DFT results

HSE06 on r²SCAN geometries run on a-GaZnO (Ga:Zn = 2:1), Ga atom (neighbours O at 1.82, 1.86 and 1.86 Å; H at 1.68 Å; nearest metal Zn at 2.91 Å; 1.68 Å from the defect) at an O vacancy holding one H (charge -1; as H on metal; the missing O was bonded to 3 Ga; nearest metals Ga at 1.9 Å, Ga at 1.9 Å, Ga at 2.3 Å, Zn at 3.2 Å and Ga at 3.3 Å) (remark: such values missed their lab check; a learned potential made the glass; metals trap two of the electrons, and in HSE06 such forms are almost never as stable as charge +1; the sign means little, as η is near 1) finished: quadrupole coupling C_Q of ⁷¹Ga = -17.5 MHz, field-gradient asymmetry η = 1
HSE06 run on O vacancy near an interface of the Hf0.5Zr0.5O2/SiO2/Si(001) stack, 1.8 Å into the amorphous Hf0.5Zr0.5O2 from interface 3, the second interface of SiO2 with Hf0.5Zr0.5O2, at a site bonded to 1 Hf + 1 Si (remark: one site in one model; this method missed its lab check) finished: isotropic Hf-177 hyperfine coupling of the atom with the most spin (charge state +1) = 1103.5 MHz
RPBE//rev-vdW-DF2 run on Al(CH3CH(CH2)CH3)Cl2(ad) dissociation to Al(CH3CH(CH2)CH3)Cl(ad) + Cl(ad) over Al3Ta(110) (Al termination) (remark: this method puts whole depositions too far uphill) finished: reaction energy (each species adsorbed separately) = 0.29 eV
PBEsol (partly with r²SCAN force constants) + T-matrix and Boltzmann transport run on wurtzite AlN (P63mc), As on Al's site, charge +2, no free-carrier scattering, 1e20 defects/cm³ (remark: the same calculation in r2SCAN missed its lab check on dopants that give free carriers; the defect's scattering is probably a little low) finished: mean phonon-defect scattering rate from the force-constant change alone (2 THz) = 0.070 ns⁻¹, mean phonon-defect scattering rate from the force-constant change alone (3 THz) = 0.43 ns⁻¹, mean phonon-defect scattering rate from the force-constant change alone (4 THz) = 1.4 ns⁻¹, mean phonon-defect scattering rate from the force-constant change alone (6 THz) = 9.8 ns⁻¹, mean phonon-defect scattering rate from the force-constant change alone (8 THz) = 34 ns⁻¹, mean phonon-defect scattering rate from the force-constant change alone (12 THz) = 36 ns⁻¹
RPBE//r²SCAN+rVV10 run on bare Cu(111), inhibitor layer of 1-hexyne (bound by BuCCH → C6H9* + ½ H2), 1.48 nm² cell (remark: r2SCAN+rVV10 missed its lab check on layers' densities and losses) finished: reaction energy per added molecule (from 0 to 0.7 per nm²) = 0.27 eV, reaction energy per added molecule (from 0.7 to 1.3 per nm²) = 0.32 eV, reaction energy per added molecule (from 1.3 to 2 per nm²) = 0.64 eV, reaction energy per added molecule (from 2 to 2.7 per nm²) = 0.21 eV, reaction energy per added molecule (from 2.7 to 3.4 per nm²) = 0.57 eV, reaction energy per added molecule (from 3.4 to 4 per nm²) = 0.64 eV
PBEsol on r²SCAN+rVV10 geometries run on slab model of the orthorhombic Pca21 Hf0.5Zr0.5O2 (001) surface (free-standing, 6 cation layers), Ps along c, interleaved Hf and Zr atomic layers, each surface carrying 3 H2O and the positive one donating 1 H⁺ to the negative one, counts per 26 Å² cell (remark: not checked against measurements) finished: surface energy (mean of both faces, relative to the crystal and free H2O at 0 K) = -0.66 J/m², energy relative to the bulk monoclinic (P21/c) phase and free H2O at 0 K = -124.4 meV per cation, energy of the crystal that it was cut from relative to the bulk monoclinic (P21/c) phase = 55.8 meV per cation
r²SCAN+rVV10 run on one Ir atom on free-standing monolayer 1H-MoS2 with a 21.8° tilt boundary of pentagons and heptagons, with S-S bonds, where it lands (remark: this method missed its lab check) finished: distance from the sheet's mid-plane = 1.24 Å
rev-vdW-DF2 run on AlH(CH3)F(a) → Al(CH3)F(a) + H(a) on the Al-terminated (100) face of RuAl (remark: this method missed its lab check) finished: activation barrier from the adsorbed reactant = 1.06 eV, energy of the transition state relative to the gas-phase reactant = -1.29 eV
RPBE-D3//r²SCAN+rVV10 run on butanal adsorbed on Si0.5Ge0.5(100)-(2×1), with one H on each dimer atom, coverage 0.82 per nm², reacted: C4H9O (with H from the surface, on Si) (remark: not checked against measurements; one random arrangement of the alloy; other products may be lower) finished: reactive adsorption energy from the gas (negative if exothermic) = -1.63 eV
LDA run on layered perovskite Sr2TiO4 (Ruddlesden-Popper type) with Sn occupying 2 of the Ti sites in every 4 formula units, lowest arrangement found, stress-free, space group P21/c, the ideal Ruddlesden-Popper cell's axes a ≤ b (remark: the same calculation in PBEsol on the r2SCAN+rVV10 structure missed its lab check) finished: optical permittivity along a = 4.36, optical permittivity along b = 4.36, optical permittivity along c = 4.40
scalar-relativistic r²SCAN run on isolated neutral Kr–Lu atom pair, lowest-lying state found, taken as positive with the positive pole at Lu finished: dipole moment (3.75 Å apart) = -0.60 D
LAK on r²SCAN geometries run on amorphous InGaZnO4 of low density (5.53 g/cm³), Zn atom (bonded to 5 O at 1.95 to 2.19 Å), defect-free, quenched sample 2 (remark: such values missed their lab check; a learned potential made the glass) finished: quadrupole coupling C_Q of ⁶⁷Zn = -19.7 MHz
ωB97M-V//r²SCAN+rVV10 run on CaF2(111), reaction Ca* + 2 F* → Ca vacancy + CaF2(g) at a top Ca atom (originally bonded to 7 F), 1.52 nm² cell (remark: not checked against measurements) finished: desorption energy of the etch product = 6.66 eV
scalar-relativistic CCSD(T) run on isolated neutral Ag–Cd atom pair, lowest state found, referenced to the free atoms (remark: not checked against measurements) finished: interaction energy (0.9 Å apart) = 394.6 eV, interaction energy (1 Å apart) = 255.4 eV, interaction energy (1.1 Å apart) = 167.2 eV, interaction energy (1.2 Å apart) = 111.4 eV, interaction energy (1.4 Å apart) = 47.99 eV, interaction energy (1.5 Å apart) = 30.92 eV
CCSD(T)//ωB97X-D3(BJ) run on the gas-phase dissociative ionization e⁻ + CuCl(N2) → CuCl⁺ + N2 + 2 e⁻ (remark: not checked against measurements) finished: thermochemical threshold energy at 0 K = 11.34 eV
LAK on r²SCAN geometries run on a-GaZnO (Ga:Zn = 5:1), O atom (bonded to 3 Ga and 1 Zn at 1.96 to 2.15 Å), defect-free, melt-quenched sample 1 (remark: such values missed their lab check; a learned potential made the glass) finished: quadrupole coupling C_Q of ¹⁷O = 2.31 MHz
PBEsol + transition-state theory with r²SCAN vibrations run on the Ni adatom on Ni/Si-terminated δ-Ni2Si(001), ideal cut, lowest-energy termination (remark: the same calculation in r2SCAN missed its lab check on pure metals' adatoms; this ideal face wouldn't be stable in equilibrium) finished: log10 of the defect's own diffusion coefficient in cm²/s at 300 °C (along [010]) = -8.1
r²SCAN+rVV10 run on Pd_1 on Pt(110) (remark: this method missed its lab check on metal adatoms; the slab's magnetism may be an artefact) finished: adsorption energy from the free atom (negative if bound) = -4.496 eV
r²SCAN with semicore states run on In2O3 (amorphous), In atom (bonded to 6 O at 2.13 to 2.18 Å), defect-free, melt-quenched sample 1 (remark: such values missed their lab check, which had only other elements; a learned potential made the glass) finished: quadrupole coupling C_Q of ¹¹⁵In = -119 MHz
r²SCAN+rVV10//rev-vdW-DF2 run on reaction NiCl* → Ni* + Cl* on Al/Ni-terminated NiAl(110) precovered with 7.5 AlCl per nm², surface cell area 0.94 nm² (remark: this method puts whole depositions too far uphill; the layer rearranges into a higher form than its reference, and a lower one may exist; an adsorbed state may be short-lived) finished: reaction energy (each species adsorbed separately) = -0.88 eV
harmonic transition-state theory on RPBE//rev-vdW-DF2 run on the reaction Al(C2H5)2Br* → Al(C2H5)2* + Br* on Al-terminated γ-TiAl(110) (remark: a reactant or product has no intact minimum; further bonds break past the saddle) finished: log10 of the forward rate constant in s⁻¹ (200 °C) = 11.0, log10 of the forward rate constant in s⁻¹ (300 °C) = 11.3, log10 of the forward rate constant in s⁻¹ (400 °C) = 11.5, log10 of the reaction probability per collision from the gas (300 °C) = -3.3
rev-vdW-DF2 run on surface reaction Mo(NH3)F(ads) → Mo(NH3)(ads) + F(ads) on the Mo/N-terminated (001) plane of β-Mo2N finished: Mo-F distance in the transition state (breaking bond) = 3.24 Å, magnitude of the transition state's imaginary frequency (rigid slab) = 56 cm-1, net Bader charge on the adsorbate in the transition state = -0.45 e, zero-point correction to the forward barrier = -0.01 eV
transition-state theory on ωB97M-V//r²SCAN+rVV10 run on a-SiO2 (4.1 OH/nm²), reaction RuCpEt(CO)2 → Ru(C5H5)Et(CO)* + CO (RuCpEt(CO)2 = dicarbonyl(cyclopentadienyl)(ethyl)ruthenium) at a full inhibitor layer of (dimethylamino)trimethylsilane (bound by SiMe3(NMe2) + H* → SiC3H9* + C2H7N; 2.8 per nm²), less one molecule per cell,, 1.45 nm² supercell, gas pressure 10 Pa (remark: not checked against measurements; one patch of a glass that a learned potential made; the slab has a lower form; with estimated vibrations) finished: log10 of the rate constant of the reaction from the adsorbed state in s⁻¹ (250 °C) = -7.2
RPBE on r²SCAN geometries run on P on Ta's site in amorphous Ta2N, mean over sites (remark: not checked against measurements; a learned potential made the glass; some hops differ from the host atom's; only 1 site gave a value; sites were chosen for an easy hop of the host's atom) finished: binding energy to a neighbouring Ta vacancy (positive if they attract) = 0.68 eV, activation energy of the vacancy hop relative to Ta's own (barrier difference less binding) = -0.99 eV